Simulation summary

Compound; Case; Functional; Remark; Result
solid Fe(C5H4Cl)2 (C5H4Cl has SMILES Clc1cc[cH-]c1); molecular crystal, space group C2/c, 2 formula units per primitive cell; r²SCAN-D4//rev-vdW-DF2; the same calculation in rev-vdW-DF2 missed its lab check on differences between like compounds; "static-lattice sublimation energy 89.6 kJ/mol; enthalpy of sublimation at 298 K 84.1 kJ/mol; DFT-D4 dispersion term in the electronic sublimation energy 54.6 kJ/mol"
sublimation 1/2 Mn2(C7H12N3)2(C5H5)2(s) → MnC12H17N3(g) (C7H12N3 has SMILES C1CN=C2[N-]CCCN2C1); molecular crystal, space group P-1, 1 formula unit per primitive cell; r²SCAN-D4//rev-vdW-DF2; "the same calculation in rev-vdW-DF2 missed its lab check on differences between like compounds; the crystal's bond lengths may be wrong, to judge by measurements"; "static-lattice sublimation energy 160.4 kJ/mol; enthalpy of sublimation at 298 K 154.9 kJ/mol"
solid Cd(C6H12N2)(Me)2 (C6H12N2 has SMILES C1CN2CCN1CC2); molecular crystal, space group Pnma, 4 formula units per primitive cell; r²SCAN+rVV10//rev-vdW-DF2; the same calculation in rev-vdW-DF2 missed its lab check on differences between like compounds; "static-lattice sublimation energy 123.1 kJ/mol; enthalpy of sublimation at 298 K 117.9 kJ/mol"
solid Mo(C11H19N2)4 (C11H19N2 has SMILES CC(C)(C)c1cc(C(C)(C)C)[n-]n1); molecular crystal, space group C2/c, 2 formula units per primitive cell; rev-vdW-DF2; "this method missed its lab check on differences between like compounds; this functional's sublimation energies depend on the pseudopotentials"; "static-lattice sublimation energy 189.8 kJ/mol; approximate solid-to-gas enthalpy change at 298 K (static energy change − 2RT) 184.9 kJ/mol; negative of the intermolecular lattice energy 197.1 kJ/mol; intramolecular energy change on going from the crystal conformation to the relaxed gas-phase conformation -7.2 kJ/mol"
solid C20H44Cl2N4Si2 (SMILES CC(C)(C)N1CCN(C(C)(C)C)[Si]1(Cl)[Si]1(Cl)N(C(C)(C)C)CCN1C(C)(C)C); molecular crystal, space group P21/c, 4 formula units per primitive cell; r²SCAN-D4//rev-vdW-DF2; the same calculation in rev-vdW-DF2 missed its lab check on differences between like compounds; "static-lattice sublimation energy 123.9 kJ/mol; approximate solid-to-gas enthalpy change at 298 K (static energy change − 2RT) 118.9 kJ/mol; DFT-D4 dispersion term in the electronic sublimation energy 89.8 kJ/mol"
solid Dy(C9H19O4Si2)3(py) (C9H19O4Si2 has SMILES C[Si](C)(C)OC(=O)C=C([O-])O[Si](C)(C)C); molecular crystal, space group C2/c, 4 formula units per primitive cell; r²SCAN+rVV10//rev-vdW-DF2; "the same calculation in rev-vdW-DF2 missed its lab check on differences between like compounds; the crystal wasn't fully relaxed"; "static-lattice sublimation energy 208.6 kJ/mol; approximate solid-to-gas enthalpy change at 298 K (static energy change − 2RT) 203.6 kJ/mol"
sublimation 1/4 Tl4(OtBu)4(s) → TlC4H9O(g); molecular crystal, space group P-43n, 8 formula units per primitive cell; PBE0-D4//rev-vdW-DF2; the same calculation in rev-vdW-DF2 missed its lab check on differences between like compounds; "static-lattice sublimation energy 141.2 kJ/mol; approximate solid-to-gas enthalpy change at 298 K (static energy change − 2RT) 136.2 kJ/mol"
solid Co(hfac)2(H2O)2; molecular crystal, space group C2/c, 2 formula units per primitive cell; r²SCAN+rVV10//rev-vdW-DF2; "the same calculation in rev-vdW-DF2 missed its lab check on differences between like compounds; the crystal has an imaginary mode"; "static-lattice sublimation energy 203.1 kJ/mol; enthalpy of sublimation at 298 K 196.9 kJ/mol"
crystalline La(iPr-guan)3; molecular crystal, space group C2/c, 4 formula units per primitive cell, hypothetical packing copied from the Nd analogue; PBE0-D4//rev-vdW-DF2; the same calculation in rev-vdW-DF2 missed its lab check on differences between like compounds; "static-lattice sublimation energy 124.4 kJ/mol; approximate solid-to-gas enthalpy change at 298 K (static energy change − 2RT) 119.5 kJ/mol; DFT-D4 dispersion term in the electronic sublimation energy 158.8 kJ/mol"
solid Cr(C12H20N)2 (C12H20N has SMILES CC(C)(C)c1ccc(C(C)(C)C)[n-]1); molecular crystal, space group P-421c, 4 formula units per primitive cell; r²SCAN+rVV10//rev-vdW-DF2; the same calculation in rev-vdW-DF2 missed its lab check on differences between like compounds; "static-lattice sublimation energy 136.5 kJ/mol; approximate solid-to-gas enthalpy change at 298 K (static energy change − 2RT) 131.6 kJ/mol"
solid Fe(C8H18N)2 (C8H18N has SMILES CC(C)(C)[N-]C(C)(C)C); molecular crystal, space group P212121, 4 formula units per primitive cell; PBE0-D4//rev-vdW-DF2; the same calculation in rev-vdW-DF2 missed its lab check on differences between like compounds; "static-lattice sublimation energy 94.6 kJ/mol; approximate solid-to-gas enthalpy change at 298 K (static energy change − 2RT) 89.6 kJ/mol"
solid CaMg(hmds)4; molecular crystal, space group P-1, 2 formula units per primitive cell, an ordered model of a disordered crystal; rev-vdW-DF2; "this method missed its lab check on differences between like compounds; this functional's sublimation energies depend on the pseudopotentials"; "static-lattice sublimation energy 173.3 kJ/mol; approximate solid-to-gas enthalpy change at 298 K (static energy change − 2RT) 168.3 kJ/mol; negative of the intermolecular lattice energy 186.2 kJ/mol; intramolecular energy change on going from the crystal conformation to the relaxed gas-phase conformation -12.9 kJ/mol"
sublimation Al2(tBu)4(CH5N2)2(s) → Al2(tBu)4(CH5N2)2(g) (CH5N2 has SMILES CN[NH-]); molecular crystal, space group P21/c, 4 formula units per primitive cell, hypothetical packing copied from the Ga analogue; r²SCAN-D4//rev-vdW-DF2; the same calculation in rev-vdW-DF2 missed its lab check on differences between like compounds; "static-lattice sublimation energy 128.0 kJ/mol; approximate solid-to-gas enthalpy change at 298 K (static energy change − 2RT) 123.0 kJ/mol; DFT-D4 dispersion term in the electronic sublimation energy 83.8 kJ/mol"
sublimation 1/2 V2(OiPr)8(s) → VC12H28O4(g); molecular crystal, space group P-1, 1 formula unit per primitive cell; r²SCAN-D4//rev-vdW-DF2; the same calculation in rev-vdW-DF2 missed its lab check on differences between like compounds; "static-lattice sublimation energy 115.6 kJ/mol; enthalpy of sublimation at 298 K 111.2 kJ/mol"
solid Zr(C16H29Si)(C7H7) (C16H29Si has SMILES Cc1c(C(C)C)c(C(C)C)c(C)[c-]1[Si](C)(C)C, C7H7 has SMILES C1=CC=C[CH-]C=C1); molecular crystal, space group Cmce, 4 formula units per primitive cell; rev-vdW-DF2; "this method missed its lab check on differences between like compounds; this functional's sublimation energies depend on the pseudopotentials"; "static-lattice sublimation energy 141.6 kJ/mol; approximate solid-to-gas enthalpy change at 298 K (static energy change − 2RT) 136.6 kJ/mol; negative of the intermolecular lattice energy 145.4 kJ/mol; intramolecular energy change on going from the crystal conformation to the relaxed gas-phase conformation -3.8 kJ/mol"
solid Cr(C13H14)(CO)3 (C13H14 has SMILES C=CCC1C(C)=Cc2ccccc21); molecular crystal, space group P21/c, 4 formula units per primitive cell; PBE0-D4//rev-vdW-DF2; the same calculation in rev-vdW-DF2 missed its lab check on differences between like compounds; "static-lattice sublimation energy 121.3 kJ/mol; approximate solid-to-gas enthalpy change at 298 K (static energy change − 2RT) 116.3 kJ/mol; DFT-D4 dispersion term in the electronic sublimation energy 110.6 kJ/mol"
Y(C17H29)(C8H8) in solid form; molecular crystal, space group P21/c, 4 formula units per primitive cell; rev-vdW-DF2; "this method missed its lab check on differences between like compounds; this functional's sublimation energies depend on the pseudopotentials"; "static-lattice sublimation energy 137.6 kJ/mol; approximate solid-to-gas enthalpy change at 298 K (static energy change − 2RT) 132.6 kJ/mol; negative of the intermolecular lattice energy 141.4 kJ/mol; intramolecular energy change on going from the crystal conformation to the relaxed gas-phase conformation -3.8 kJ/mol"
sublimation 1/2 Hf2(C8H14NO2)2(OiPr)6(s) → HfC17H35NO5(g) (C8H14NO2 has SMILES COCCN=C(C)C=C(C)[O-]); molecular crystal, space group P-1, 1 formula unit per primitive cell, hypothetical packing copied from the Zr analogue; r²SCAN-D4//rev-vdW-DF2; the same calculation in rev-vdW-DF2 missed its lab check on differences between like compounds; "static-lattice sublimation energy 157.3 kJ/mol; enthalpy of sublimation at 298 K 151.7 kJ/mol"
solid C14H29BN2 (SMILES C#CB(N(C(C)C)C(C)C)N(C(C)C)C(C)C); molecular crystal, space group Pbca, 8 formula units per primitive cell; r²SCAN+rVV10//rev-vdW-DF2; the same calculation in rev-vdW-DF2 missed its lab check on differences between like compounds; "static-lattice sublimation energy 105.1 kJ/mol; approximate solid-to-gas enthalpy change at 298 K (static energy change − 2RT) 100.2 kJ/mol"
solid Ni(thd)2(tmeda); molecular crystal, space group P21/c, 4 formula units per primitive cell; rev-vdW-DF2; "this method missed its lab check on differences between like compounds; this functional's sublimation energies depend on the pseudopotentials"; "static-lattice sublimation energy 140.9 kJ/mol; approximate solid-to-gas enthalpy change at 298 K (static energy change − 2RT) 136.0 kJ/mol; negative of the intermolecular lattice energy 146.1 kJ/mol; intramolecular energy change on going from the crystal conformation to the relaxed gas-phase conformation -5.2 kJ/mol"
solid Mo(C11H19N2)2(NtBu)Cl2 (C11H19N2 has SMILES CC(C)(C)c1cc(C(C)(C)C)[n-]n1); molecular crystal, space group P21/c, 4 formula units per primitive cell, an ordered model of a disordered crystal; PBE0-D4//rev-vdW-DF2; the same calculation in rev-vdW-DF2 missed its lab check on differences between like compounds; "static-lattice sublimation energy 144.2 kJ/mol; approximate solid-to-gas enthalpy change at 298 K (static energy change − 2RT) 139.2 kJ/mol; DFT-D4 dispersion term in the electronic sublimation energy 156.5 kJ/mol"
solid Cr(C7H9O2)3 (C7H9O2 has SMILES CC(=O)C1=C([O-])CCC1); molecular crystal, space group P21/c, 4 formula units per primitive cell, hypothetical packing copied from the Al analogue; r²SCAN+rVV10//rev-vdW-DF2; the same calculation in rev-vdW-DF2 missed its lab check on differences between like compounds; "static-lattice sublimation energy 197.9 kJ/mol; approximate solid-to-gas enthalpy change at 298 K (static energy change − 2RT) 193.0 kJ/mol"
solid La(thd)3(bipy); molecular crystal, space group P-1, 2 formula units per primitive cell, hypothetical packing copied from the Dy analogue; PBE0-D4//rev-vdW-DF2; the same calculation in rev-vdW-DF2 missed its lab check on differences between like compounds; "static-lattice sublimation energy 185.4 kJ/mol; enthalpy of sublimation at 298 K 181.1 kJ/mol; DFT-D4 dispersion term in the electronic sublimation energy 225.9 kJ/mol"
solid C6H17BClN (SMILES CC[N+]([BH2-]Cl)(CC)CC); molecular crystal, space group P21, 2 formula units per primitive cell; rev-vdW-DF2; "this method missed its lab check on differences between like compounds; this functional's sublimation energies depend on the pseudopotentials"; "static-lattice sublimation energy 103.3 kJ/mol; enthalpy of sublimation at 298 K 98.2 kJ/mol; negative of the intermolecular lattice energy 105.9 kJ/mol; intramolecular energy change on going from the crystal conformation to the relaxed gas-phase conformation -2.6 kJ/mol"
solid Gd(bipy)(S2CNEt2)3; molecular crystal, space group P21/c, 4 formula units per primitive cell; PBE0-D4//rev-vdW-DF2; the same calculation in rev-vdW-DF2 missed its lab check on differences between like compounds; "static-lattice sublimation energy 242.3 kJ/mol; approximate solid-to-gas enthalpy change at 298 K (static energy change − 2RT) 237.3 kJ/mol; DFT-D4 dispersion term in the electronic sublimation energy 231.5 kJ/mol"
solid Dy(C11H24N3)(C5H5)2 (C11H24N3 has SMILES CC(C)[N-]C(=NC(C)(C)C)NC(C)C); molecular crystal, space group Pbca, 8 formula units per primitive cell; r²SCAN-D4//rev-vdW-DF2; the same calculation in rev-vdW-DF2 missed its lab check on differences between like compounds; "static-lattice sublimation energy 121.0 kJ/mol; approximate solid-to-gas enthalpy change at 298 K (static energy change − 2RT) 116.1 kJ/mol; DFT-D4 dispersion term in the electronic sublimation energy 79.5 kJ/mol"
solid Hf(C6H6NO)2(OiPr)2 (C6H6NO has SMILES Cc1cccc([O-])n1); molecular crystal, space group P21/c, 8 formula units per primitive cell, hypothetical packing copied from the Ti analogue; rev-vdW-DF2; "this method missed its lab check on differences between like compounds; this functional's sublimation energies depend on the pseudopotentials"; "static-lattice sublimation energy 133.8 kJ/mol; approximate solid-to-gas enthalpy change at 298 K (static energy change − 2RT) 128.8 kJ/mol; negative of the intermolecular lattice energy 144.7 kJ/mol; intramolecular energy change on going from the crystal conformation to the relaxed gas-phase conformation -10.9 kJ/mol"
solid Bi(C8H18PS2)3 (C8H18PS2 has SMILES CC(C)CP(=S)([S-])CC(C)C); molecular crystal, space group P21/c, 4 formula units per primitive cell; r²SCAN+rVV10//rev-vdW-DF2; the same calculation in rev-vdW-DF2 missed its lab check on differences between like compounds; "static-lattice sublimation energy 199.5 kJ/mol; approximate solid-to-gas enthalpy change at 298 K (static energy change − 2RT) 194.6 kJ/mol"
solid Fe(C17H29)(P5) (C17H29 has SMILES CC(C)(C)c1cc(C(C)(C)C)[c-](C(C)(C)C)c1); molecular crystal, space group P21/c, 4 formula units per primitive cell; PBE0-D4//rev-vdW-DF2; the same calculation in rev-vdW-DF2 missed its lab check on differences between like compounds; "static-lattice sublimation energy 117.6 kJ/mol; approximate solid-to-gas enthalpy change at 298 K (static energy change − 2RT) 112.6 kJ/mol; DFT-D4 dispersion term in the electronic sublimation energy 136.8 kJ/mol"
crystal-to-vapor transition 1/2 Mn2(C8H20O4Sb)4 → MnC16H40O8Sb2; molecular crystal, space group P-1, 1 formula unit per primitive cell; r²SCAN-D4//rev-vdW-DF2; the same calculation in rev-vdW-DF2 missed its lab check on differences between like compounds; "static-lattice sublimation energy 196.8 kJ/mol; approximate solid-to-gas enthalpy change at 298 K (static energy change − 2RT) 191.9 kJ/mol"